DFT results

The band of the symmetric N-H stretch of NH2 bonded to Hf and N (one mode per cell) at the reacting site after the step O-HfCl3* + N2H4 → O-HfCl2(NHNH2)* + HCl (earlier: HfCl4 binds at O-H and loses Cl as HCl) on alpha-cristobalite SiO2 (101) surface carrying 4.9 × 10¹⁴ single silanols/cm² (computational cell 1.6 nm² in area) was studied in DFT-PBEsol (remark: not checked against measurements; another conformer than in r2SCAN+rVV10; the product may have lower forms), where its absolute IR intensity A per cell (E-field perpendicular to the surface) equals 0.8 km/mol. The band of the twist of NH2 bonded to two Si (mixed with the Mo-N stretch of N bonded to Mo and Si; one mode per cell) at the reacting site after the step N-H* + MoF6 → N-MoF5* + HF on (0001)-oriented β-Si3N4 with 6.0 NH2 and 6.0 NH surface species per nm² (computational cell 1.5 nm² in area) was studied in DFT-PBEsol (remark: not checked against measurements; other bonds also changed, which the equation doesn't show; the product may have lower forms; rough, from few k-points), where its per-cell infrared absorption intensity summed over x and y in the surface plane equals 90 km/mol. Within DFT-PBEsol, the band of the antisymmetric deformation of CH3 bonded to C (4 modes per cell) at the reacting site after the step O-AlMe(OiPr)* + H2O → O-Al(OH)(OiPr)* + CH4 (earlier: AlMe2(OiPr) monomer binds at O-H and loses Me as CH4) on amorphous InGaZnO4 with 6.9 OH per nm² (1.2 nm² cell) (remark: not checked against measurements; one small patch, and a learned potential made the glass; the product may have lower forms) is found to have an absolute IR intensity A per cell (E-field perpendicular to the surface) of 7.5 km/mol. The band of the C-C stretch of CH3 bonded to C (mixed with the rock of CH3 bonded to C; the highest in wavenumber of 3 such; one mode per cell) at the reacting site after the step Si-H* + Hf(NEtMe)4 → Si-Hf(NEtMe)3* + HNEtMe on 2×1-reconstructed (100) face of silicon with one hydrogen atom chemisorbed on every dimer atom (computational cell 1.2 nm² in area) was studied in DFT-PBEsol (remark: not checked against measurements; the product may have lower forms; rough, from few k-points), where its per-cell infrared absorption intensity summed over x and y in the surface plane equals 3.2 km/mol.